Q: What does HSE06 on r2SCAN geometries give for an O atom (bonded to 2 In and 1 Ga; 2.96 Å from the defect) at an O vacancy holding two H (charge 0; as two H on metals; the missing O was bonded to 2 In and 1 Zn; nearest metals In at 2.0 Å, In at 2.1 Å, Zn at 2.2 Å, Ga at 2.9 Å and Zn at 3.3 Å) in a-InGaZnO4 model prepared by cooling at 3 K/ps (remark: such values missed their lab check; a learned potential made the glass)?
A: The quadrupole coupling C_Q of ¹⁷O is 5.40 MHz.

Task: estimate the DFT-r2SCAN result for an O atom (bonded to 2 In and 2 Zn; 2.95 Å from the defect) at an O vacancy holding two H (charge +2; as one H on metal and a hydroxyl; the missing O was bonded to 1 In and 3 Zn; nearest metals Zn at 1.7 Å, Zn at 2.2 Å, Zn at 2.2 Å, In at 2.5 Å and Zn at 3.0 Å) in amorphous In-Ga-Zn oxide (In:Ga:Zn = 2:1:3) (remark: such values missed their lab check; a learned potential made the glass).
Answer: quadrupole coupling C_Q of ¹⁷O 5.20 MHz and field-gradient asymmetry η 0.26

Task: estimate the HSE06 on r2SCAN geometries result for an O atom (bonded to 1 In, 1 Ga and 1 Zn; 3.62 Å from the defect) at interstitial H (charge -1; as a hydroxyl; nearest metals Zn at 2.3 Å, In at 2.6 Å, In at 2.8 Å, Zn at 2.9 Å and In at 2.9 Å) in amorphous indium gallium zinc oxide with an atomic ratio of In:Ga:Zn = 5:1:6 (remark: such values missed their lab check; a learned potential made the glass; it may ionize in a larger cell; metals trap two of the electrons, and in HSE06 such forms are almost never as stable as charge +1).
Answer: quadrupole coupling C_Q of ¹⁷O 5.11 MHz

Task: estimate the LAK on r2SCAN geometries result for an O atom (bonded to 3 In at 2.04 to 2.10 Å) (the 3rd highest in coupling of 3 such) in In2O3 in the amorphous phase (defect-free, quenched sample 1) (remark: such values missed their lab check; a learned potential made the glass).
Answer: quadrupole coupling C_Q of ¹⁷O 3.23 MHz

Q: What does r2SCAN with semicore states give for an O atom (bonded to 1 In and 2 Ga at 1.85 to 2.03 Å) in amorphous In-Ga mixed oxide with a molar In-to-Ga ratio of 3:1 (defect-free, quenched sample 4) (remark: such values missed their lab check; a learned potential made the glass)?
A: The quadrupole coupling C_Q of ¹⁷O is 6.16 MHz.